{"compound": "aqueous oxidation of the Si-Si bond of SiH2(OH)-Si(SiH3)2GeH3 (a cluster model of SiGe) by peracetic acid", "system": "3 further explicit waters, etchant at 1 mol/L, multistep oxidation", "method": "ωB97M-V/SMD//B3LYP-D4", "remark": "this method missed its lab check", "electronic energy of the pre-reaction complex with respect to the separated reactants [kJ/mol]": -42.3, "ΔE_elec of TS1 (Si–O formation, H transfer) vs. separated reactants [kJ/mol]": 17.8, "ΔEel(separated reactants → intermediate adduct) [kJ/mol]": -4.2, "electronic energy of the second transition state relative to the separated reactants (Si-O forms, Si-Si breaks and O-O breaks) [kJ/mol]": 8.3, "relative electronic energy of the product complex (separated reactants set to zero) [kJ/mol]": -555.9}
{"compound": "aqueous cleavage of the Si-O bond of SiF-O at a corner of the cage Si4O6, whose other corners bear H (a cluster model of SiO2) by water", "system": "3 further explicit waters, in pure water, associative path", "method": "ωB97M-V/SMD//B3LYP-D4", "remark": "this method missed its lab check", "electronic energy of the pre-reaction complex with respect to the separated reactants [kJ/mol]": -24.0, "ΔE_elec of TS1 (Si-O formation) vs. separated reactants [kJ/mol]": -18.7, "electronic energy of INT1 (adduct) relative to the isolated reactants [kJ/mol]": -36.9, "ΔE(TS2, H transfer) relative to separated reactants [kJ/mol]": -22.3, "relative electronic energy of the second intermediate (adduct, separated reactants set to zero) [kJ/mol]": -38.2, "relative electronic energy of TS3 (Si–O scission with H transfer, separated reactants = 0) [kJ/mol]": -24.4}
{"compound": "the aqueous cleavage of the Si-O bond of SiF3-OB(OH)3⁻ (a cluster model of borosilicate glass) by water", "system": "3 further explicit waters, in pure water, associative path", "method": "ωB97M-V/SMD//B3LYP-D4", "remark": "this method missed its lab check", "electronic energy of the pre-reaction complex with respect to the separated reactants [kJ/mol]": -39.0, "ΔE_elec of TS1 (Si-O formation) vs. separated reactants [kJ/mol]": -33.8, "electronic energy of INT1 (adduct) relative to the isolated reactants [kJ/mol]": -40.0, "ΔE(TS2, H transfer) relative to separated reactants [kJ/mol]": -30.3, "relative electronic energy of the second intermediate (adduct, separated reactants set to zero) [kJ/mol]": -66.4, "third-step (H transfer) transition-state electronic energy relative to the reactants at infinite separation [kJ/mol]": -35.8}
{"compound": "acidic hydrolysis of SiH3-F with H3O⁺ in aqueous solution (Si–F bond scission)", "system": "3 further explicit waters, etchant at 1 mol/L, associative path", "method": "ωB97M-V/SMD//B3LYP-D4", "remark": "this method missed its lab check; probably too high, as the hydronium must stay beside the bond", "electronic energy of the pre-reaction complex with respect to the separated reactants [kJ/mol]": -17.8, "ΔEel(separated reactants → intermediate adduct) [kJ/mol]": -12.6, "ΔE(TS2, Si–F cleavage + H transfer) vs. separated reactants [kJ/mol]": 28.7, "relative electronic energy of the product complex (separated reactants set to zero) [kJ/mol]": 14.7}
{"compound": "attack of aqueous HF on native silicon oxide (modeled by the Si(OSiH3)3-H cluster) with rupture of the Si–H bond", "system": "3 further explicit waters, etchant at 1 mol/L, associative path", "method": "ωB97M-V/SMD//B3LYP-D4", "remark": "this method missed its lab check", "electronic energy of the pre-reaction complex with respect to the separated reactants [kJ/mol]": -28.4, "ΔE_elec of TS1 (Si–F formation, H transfer) vs. separated reactants [kJ/mol]": -5.8, "ΔEel(separated reactants → intermediate adduct) [kJ/mol]": -15.7, "electronic energy of the second transition state relative to the separated reactants (Si-H breaks and 2 H transfers) [kJ/mol]": 26.6, "relative electronic energy of the product complex (separated reactants set to zero) [kJ/mol]": -106.8}
{"compound": "Si(GeH3)F2-H + HF2⁻ (aqueous Si-H cleavage, SiGe cluster model)", "system": "3 further explicit waters, etchant at 1 mol/L, associative path", "method": "ωB97M-V/SMD//B3LYP-D4", "remark": "this method missed its lab check", "electronic energy of the pre-reaction complex with respect to the separated reactants [kJ/mol]": -26.4, "ΔE_elec of TS1 (Si-F formation) vs. separated reactants [kJ/mol]": -33.2, "electronic energy of INT1 (adduct) relative to the isolated reactants [kJ/mol]": -70.1, "electronic energy of the second transition state relative to the separated reactants (Si-F forms and H transfer) [kJ/mol]": -41.9, "relative electronic energy of the second intermediate (adduct, separated reactants set to zero) [kJ/mol]": -58.3, "electronic energy of the third transition state relative to the separated reactants (Si-H breaks and H transfer) [kJ/mol]": -34.1}
{"compound": "aqueous cleavage of the Ge-Ge bond of GeH3-GeH3 (a cluster model of germanium) by F⁻", "system": "3 further explicit waters, etchant at 1 mol/L, direct path with no adduct", "method": "ωB97M-V/SMD//B3LYP-D4", "remark": "this method missed its lab check", "electronic energy of the pre-reaction complex with respect to the separated reactants [kJ/mol]": -20.6, "electronic energy of the first intermediate relative to the separated reactants (with the bond broken and a new group on the center) [kJ/mol]": 80.0, "electronic energy of IM2 (bond cleaved, new group attached to the centre) with respect to the isolated reactants [kJ/mol]": 75.1, "third-step (H transfer) transition-state electronic energy relative to the reactants at infinite separation [kJ/mol]": 105.6, "relative electronic energy of the product complex (separated reactants set to zero) [kJ/mol]": 10.8}
{"compound": "aqueous cleavage of the Si-O bond of Si(CH3)3-OSiH3 (a cluster model of a low-k organosilicate) by NH2OH (by its O)", "system": "3 further explicit waters, etchant at 1 mol/L, associative path", "method": "ωB97M-V/SMD//B3LYP-D4", "remark": "this method missed its lab check", "electronic energy of the pre-reaction complex with respect to the separated reactants [kJ/mol]": -30.0, "ΔE_elec of TS1 (Si-O formation) vs. separated reactants [kJ/mol]": 39.3, "ΔEel(separated reactants → intermediate adduct) [kJ/mol]": 23.9, "second-step (Si–O bond scission) transition-state electronic energy relative to the reactants at infinite separation [kJ/mol]": 57.7, "relative electronic energy of the product complex (separated reactants set to zero) [kJ/mol]": -4.3}
{"compound": "aqueous oxidation of the Si-Si bond of Si(SiH3)(PH2)(OH)-SiH3 (a cluster model of silicon with phosphorus) by HO2⁻", "system": "3 further explicit waters, etchant at 1 mol/L, multistep oxidation", "method": "ωB97M-V/SMD//B3LYP-D4", "remark": "this method missed its lab check", "electronic energy of the pre-reaction complex with respect to the separated reactants [kJ/mol]": -72.9, "ΔE_elec of TS1 (Si-O formation) vs. separated reactants [kJ/mol]": -48.3, "ΔEel(separated reactants → intermediate adduct) [kJ/mol]": -72.7, "electronic energy of the second transition state relative to the separated reactants (Si-O forms, Si-Si breaks, O-O breaks and H transfer) [kJ/mol]": -45.3, "relative electronic energy of the product complex (separated reactants set to zero) [kJ/mol]": -599.0}
{"compound": "aqueous oxidation of the Si-H bond of Si(OSiH3)3-H (a cluster model of silicon's native oxide) by HOCl", "system": "3 further explicit waters, etchant at 1 mol/L, multistep oxidation", "method": "ωB97M-V/SMD//B3LYP-D4", "remark": "this method missed its lab check", "electronic energy of the pre-reaction complex with respect to the separated reactants [kJ/mol]": -29.7, "ΔE_elec of TS1 (Si–O formation, H transfer) vs. separated reactants [kJ/mol]": 9.5, "ΔEel(separated reactants → intermediate adduct) [kJ/mol]": 7.7, "electronic energy of the second transition state relative to the separated reactants (H-O forms, Si-H breaks and O-Cl breaks) [kJ/mol]": 60.9, "relative electronic energy of the product complex (separated reactants set to zero) [kJ/mol]": -430.5}
{"compound": "Si(GeH3)3-H + HF2⁻ (aqueous Si-H cleavage, SiGe cluster model)", "system": "3 further explicit waters, etchant at 1 mol/L, associative path", "method": "ωB97M-V/SMD//B3LYP-D4", "remark": "this method missed its lab check", "electronic energy of the pre-reaction complex with respect to the separated reactants [kJ/mol]": -24.7, "electronic energy of the first saddle point (Si–F bond making with 2 H transfers) relative to the separated-reactant asymptote [kJ/mol]": 12.9, "ΔEel(separated reactants → intermediate adduct) [kJ/mol]": 0.4, "electronic energy of TS2 (Si–H bond cleavage and H transfer) relative to separated reactants [kJ/mol]": 35.2, "relative electronic energy of the product complex (separated reactants set to zero) [kJ/mol]": -73.7}
{"compound": "aqueous oxidation of the Si-Si bond of SiH2-Si on an edge of a ten-atom cage cut from silicon and capped with H, as on a (100) face (a cluster model of silicon) by peracetic acid", "system": "3 further explicit waters, etchant at 1 mol/L, one-step oxidation", "method": "ωB97M-V/SMD//B3LYP-D4", "remark": "this method missed its lab check", "electronic energy of the pre-reaction complex with respect to the separated reactants [kJ/mol]": -31.1, "electronic energy of the transition state relative to the separated reactants (2 Si-O bonds form, Si-Si breaks, O-O breaks and H transfer) [kJ/mol]": 70.5, "relative electronic energy of the product complex (separated reactants set to zero) [kJ/mol]": -506.0}
{"compound": "splitting of the silicon–oxygen bond in SiF3-OB(OH)3⁻, a molecular model of borosilicate glass, on reaction with HF in water", "system": "3 further explicit waters, etchant at 1 mol/L, associative path", "method": "ωB97M-V/SMD//B3LYP-D4", "remark": "this method missed its lab check", "electronic energy of the pre-reaction complex with respect to the separated reactants [kJ/mol]": -46.4, "ΔE_elec of TS1 (Si-F formation) vs. separated reactants [kJ/mol]": -45.3, "electronic energy of INT1 (adduct) relative to the isolated reactants [kJ/mol]": -86.7, "ΔE(TS2, H transfer) relative to separated reactants [kJ/mol]": -58.9, "relative electronic energy of the second intermediate (adduct, separated reactants set to zero) [kJ/mol]": -72.0, "electronic energy of the third transition state (formation of the Si–O bond) with respect to the isolated reactants [kJ/mol]": -62.0}
{"compound": "the aqueous cleavage of the Si-H bond of SiH(SiH3)2-H (a cluster model of silicon) by water", "system": "1 further explicit water, in pure water, direct path with no adduct", "method": "ωB97M-V/SMD//B3LYP-D4", "remark": "this method missed its lab check", "electronic energy of the pre-reaction complex with respect to the separated reactants [kJ/mol]": -14.3, "electronic energy of the transition state relative to the separated reactants (Si-O forms, Si-H breaks and 2 H transfers) [kJ/mol]": 126.5, "relative electronic energy of the product complex (separated reactants set to zero) [kJ/mol]": -42.2}
{"compound": "reaction Si(OH)3-OHf(OH)3 + H2O (aqueous Si–O cleavage, Hf silicate cluster model)", "system": "3 further explicit waters, in pure water, associative path", "method": "ωB97M-V/SMD//B3LYP-D4", "remark": "this method missed its lab check; includes the metal's uptake of water; the metal may hold too few waters; forms with a further bridge, which can be much lower, were left out", "electronic energy of the pre-reaction complex with respect to the separated reactants [kJ/mol]": -121.1, "ΔE_elec of TS1 (Si–O formation, H transfer) vs. separated reactants [kJ/mol]": -45.8, "ΔEel(separated reactants → intermediate adduct) [kJ/mol]": -81.2, "second-step (Si–O bond scission) transition-state electronic energy relative to the reactants at infinite separation [kJ/mol]": -69.7, "relative electronic energy of the product complex (separated reactants set to zero) [kJ/mol]": -93.4}
{"compound": "Ge–H bond oxidation in GeH(GeH3)2-H (germanium cluster model) by aqueous H2O2", "system": "3 further explicit waters, etchant at 1 mol/L, one-step oxidation", "method": "ωB97M-V/SMD//B3LYP-D4", "remark": "this method missed its lab check", "electronic energy of the pre-reaction complex with respect to the separated reactants [kJ/mol]": -24.2, "relative electronic energy of the product complex (separated reactants set to zero) [kJ/mol]": -397.4}
{"compound": "the aqueous cleavage of the Ga-As bond of Ga(OH)2(H2O)-AsH2 (a cluster model of GaAs) by water", "system": "6 further explicit waters, in pure water, hydrolysis", "method": "ωB97M-V/SMD//B3LYP-D4", "remark": "this method missed its lab check; includes the metal's uptake of water; the metal may hold too few waters", "electronic energy of the pre-reaction complex with respect to the separated reactants [kJ/mol]": -78.5, "electronic energy of the first transition state relative to the separated reactants (H transfer) [kJ/mol]": 13.1, "electronic energy of the intermediate relative to the separated reactants (with the bond whole and no new group other than water on the metal) [kJ/mol]": -48.8, "second-step (Ga–As bond scission) transition-state electronic energy relative to the reactants at infinite separation [kJ/mol]": -48.9, "relative electronic energy of the product complex (separated reactants set to zero) [kJ/mol]": -57.8}
{"compound": "aqueous GaF2(H2O)-OGa(OH)2(H2O) + OH⁻ reaction (Ga–O cleavage, Ga2O3 cluster model)", "system": "3 further explicit waters, etchant at 1 mol/L, hydrolysis", "method": "ωB97M-V/SMD//B3LYP-D4", "remark": "this method missed its lab check; includes the metal's uptake of water; the metal may hold too few waters; forms with a further bridge, which can be much lower, were left out", "electronic energy of the pre-reaction complex with respect to the separated reactants [kJ/mol]": -163.2, "transition-state electronic energy for Ga–O bond cleavage relative to separated reactants [kJ/mol]": -133.6, "relative electronic energy of the product complex (separated reactants set to zero) [kJ/mol]": -144.5}
{"compound": "oxidation of the Ge–H bond in the SiGe cluster model Ge(GeH3)2(SiH3)–H by HO2⁻ in water", "system": "3 further explicit waters, etchant at 1 mol/L, one-step oxidation", "method": "ωB97M-V/SMD//B3LYP-D4", "remark": "this method missed its lab check", "electronic energy of the pre-reaction complex with respect to the separated reactants [kJ/mol]": -28.6, "relative electronic energy of the product complex (separated reactants set to zero) [kJ/mol]": -387.7}
{"compound": "Si–O bond cleavage in Si(OH)3-OSi(OH)3 (a cluster model of SiO2) by F⁻ in aqueous solution", "system": "no further explicit waters, etchant at 1 mol/L, associative path", "method": "ωB97M-V/SMD//B3LYP-D4", "remark": "this method missed its lab check; with so few waters the separated reactants lie too high, so the etchant seems too reactive", "electronic energy of the pre-reaction complex with respect to the separated reactants [kJ/mol]": -94.8, "ΔE_elec of TS1 (Si-F formation) vs. separated reactants [kJ/mol]": -77.8, "ΔEel(separated reactants → intermediate adduct) [kJ/mol]": -103.0, "second-step (Si–O bond scission) transition-state electronic energy relative to the reactants at infinite separation [kJ/mol]": -58.5, "relative electronic energy of the product complex (separated reactants set to zero) [kJ/mol]": -73.5}
{"compound": "aqueous cleavage of the Si-O bond of SiF2-O in the ring SiF2O(SiH2O)2 (a cluster model of strained SiO2) by F⁻", "system": "3 further explicit waters, etchant at 1 mol/L, associative path", "method": "ωB97M-V/SMD//B3LYP-D4", "remark": "this method missed its lab check", "electronic energy of the pre-reaction complex with respect to the separated reactants [kJ/mol]": -48.9, "ΔE_elec of TS1 (Si-F formation) vs. separated reactants [kJ/mol]": -52.0, "electronic energy of INT1 (adduct) relative to the isolated reactants [kJ/mol]": -78.1, "electronic energy at the second saddle point (forming Si···O bond) with the separated reactants taken as zero [kJ/mol]": -65.6, "relative electronic energy of the second intermediate (adduct, separated reactants set to zero) [kJ/mol]": -91.6, "electronic energy of the third transition state relative to the separated reactants (Si-O breaks and 3 H transfers) [kJ/mol]": -44.8}
{"compound": "acetic acid attack in water that cleaves the Si–O bond of a Si(OH)F2-OSiH3 cluster used to model SiO2", "system": "3 further explicit waters, etchant at 1 mol/L, associative path", "method": "ωB97M-V/SMD//B3LYP-D4", "remark": "this method missed its lab check", "electronic energy of the pre-reaction complex with respect to the separated reactants [kJ/mol]": -45.7, "ΔE_elec of TS1 (Si-O formation) vs. separated reactants [kJ/mol]": -25.6, "ΔEel(separated reactants → intermediate adduct) [kJ/mol]": -31.8, "ΔEel(TS2, Si–O cleavage + 2 H transfers) vs. separated reactants [kJ/mol]": 17.2, "relative electronic energy of the product complex (separated reactants set to zero) [kJ/mol]": -11.2}
{"compound": "the aqueous cleavage of the Hf-N bond of Hf(OH)3-NH2 (a cluster model of the oxidised surface of a nitride of Hf) by HCl", "system": "3 further explicit waters, etchant at 1 mol/L, its parts already together, a path on which the metal first binds the new group", "method": "ωB97M-V/SMD//B3LYP-D4", "remark": "this method missed its lab check; includes the metal's uptake of water; the metal may hold too few waters", "electronic energy of the pre-reaction complex with respect to the separated reactants [kJ/mol]": -219.4, "ΔE_elec of TS1 (Hf-Cl formation) vs. separated reactants [kJ/mol]": -191.0, "INT electronic energy vs. separated reactants (non-water ligand added to metal, target bond unbroken) [kJ/mol]": -221.7, "ΔE(TS2, Hf–N cleavage + H transfer) vs. separated reactants [kJ/mol]": -152.0, "relative electronic energy of the product complex (separated reactants set to zero) [kJ/mol]": -220.2}
{"compound": "splitting of the silicon–oxygen bond in Si(OH)3-OB(OH)3⁻, a molecular model of borosilicate glass, on reaction with H3PO4 in water", "system": "3 further explicit waters, etchant at 1 mol/L, associative path", "method": "ωB97M-V/SMD//B3LYP-D4", "remark": "this method missed its lab check", "electronic energy of the pre-reaction complex with respect to the separated reactants [kJ/mol]": -93.5, "ΔE_elec of TS1 (Si-O formation) vs. separated reactants [kJ/mol]": -47.8, "electronic energy of INT1 (adduct) relative to the isolated reactants [kJ/mol]": -53.3, "ΔE(TS2, H transfer) relative to separated reactants [kJ/mol]": -34.2, "relative electronic energy of the second intermediate (adduct, separated reactants set to zero) [kJ/mol]": -63.4, "relative electronic energy of TS3 (Si–O scission with H transfer, separated reactants = 0) [kJ/mol]": -50.6}